DFT results

1. Mn$_{2}$Ni$_{3}$ (R-3m): PBEsol (remark: doubtful: the run may have ended in a false, metastable or unconverged electronic or spin state) ΔH$_{f}$ 0.01 eV/atom
2. HfNi$_{4}$Si$_{3}$ (Cmm2): PBEsol atomic volume 12.7 Å³/atom